DFT results

Formula, Case, Method, Remark, Result
an isolated pair of neutral Xe and Re atoms, "lowest electronic state found, spin-unrestricted", scalar-relativistic CCSD(T), unlike r2SCAN's, net number of unpaired electrons at 1.2 Å 1; net number of unpaired electrons at 1.4 Å 1
isolated system of one neutral palladium atom and one neutral lanthanum atom, "lowest electronic state found, spin-unrestricted", scalar-relativistic CCSD(T), unlike r2SCAN's, net number of unpaired electrons at 0.7 Å 5
isolated system of one neutral nickel atom and one neutral hafnium atom, "lowest electronic state found, spin-unrestricted", scalar-relativistic r²SCAN, "spin-contaminated, so the true ground state's may differ", net number of unpaired electrons at 1.1 Å 2; net number of unpaired electrons at 1.2 Å 2; net number of unpaired electrons at 1.3 Å 2; net number of unpaired electrons at 2 Å 0.00
an isolated pair of neutral N and Re atoms, "lowest electronic state found, spin-unrestricted", scalar-relativistic PBE0, unlike r2SCAN's, net number of unpaired electrons at 1.3 Å 2; net number of unpaired electrons at 1.4 Å 2; net number of unpaired electrons at 1.5 Å 2
isolated system of one neutral magnesium atom and one neutral ruthenium atom, "lowest electronic state found, spin-unrestricted", scalar-relativistic MP2, "less sure, as one determinant describes the pair poorly; unlike r2SCAN's", net number of unpaired electrons at 0.6 Å 2
homonuclear pair of neutral mercury atoms in isolation, "lowest electronic state found, spin-unrestricted", scalar-relativistic r²SCAN, -, net number of unpaired electrons at 0.45 Å 2; net number of unpaired electrons at 0.6 Å 2; net number of unpaired electrons at 0.7 Å 2; net number of unpaired electrons at 0.8 Å 2; net number of unpaired electrons at 0.9 Å 2; net number of unpaired electrons at 1 Å 2
isolated system of one neutral titanium atom and one neutral niobium atom, "lowest electronic state found, spin-unrestricted", scalar-relativistic MP2, "less sure, as one determinant describes the pair poorly; unlike r2SCAN's", net number of unpaired electrons at 1.8 Å 1
isolated system of one neutral manganese atom and one neutral rhenium atom, "lowest electronic state found, spin-unrestricted", scalar-relativistic r²SCAN, -, net number of unpaired electrons at 0.3 Å 4; net number of unpaired electrons at 0.35 Å 4; net number of unpaired electrons at 0.4 Å 0.00; net number of unpaired electrons at 0.45 Å 2; net number of unpaired electrons at 0.5 Å 4; net number of unpaired electrons at 0.6 Å 4
isolated system of one neutral phosphorus atom and one neutral hafnium atom, "lowest electronic state found, spin-unrestricted", scalar-relativistic LDA, unlike r2SCAN's, net number of unpaired electrons at 1.2 Å 1
isolated system of one neutral manganese atom and one neutral yttrium atom, "lowest electronic state found, spin-unrestricted", scalar-relativistic r²SCAN, "spin-contaminated, so the true ground state's may differ", net number of unpaired electrons at 0.45 Å 0.00; net number of unpaired electrons at 0.7 Å 0.00; net number of unpaired electrons at 1.8 Å 2; net number of unpaired electrons at 2 Å 2; net number of unpaired electrons at 2.2 Å 2
isolated system of one neutral cobalt atom and one neutral tantalum atom, "lowest electronic state found, spin-unrestricted", scalar-relativistic MP2, "less sure, as one determinant describes the pair poorly; unlike r2SCAN's", net number of unpaired electrons at 1.8 Å 0.00; net number of unpaired electrons at 2 Å 4
isolated system of one neutral neon atom and one neutral cesium atom, "lowest electronic state found, spin-unrestricted", scalar-relativistic r²SCAN, -, net number of unpaired electrons at 0.7 Å 1; net number of unpaired electrons at 0.8 Å 1; net number of unpaired electrons at 0.9 Å 1; net number of unpaired electrons at 1 Å 1; net number of unpaired electrons at 1.1 Å 1; net number of unpaired electrons at 1.2 Å 1